First-principles data

According to DFT (PBEsol), Ag2HfP2 (space group P-3m1) has a softest optical mode frequency at q = 0 (negative if unstable) of 76.94 cm⁻¹.